Simulation summary

Calculations on H abstraction from HCOOH* forming COOH* and H* on Ru(0001) functionalized with 2.5 acac per nm² (1.59 nm² cell, acac: acetylacetonate) with optB88-vdW//rev-vdW-DF2 (remark: not checked against measurements) yield a reaction energy for separately adsorbed reactants and products of -0.90 eV.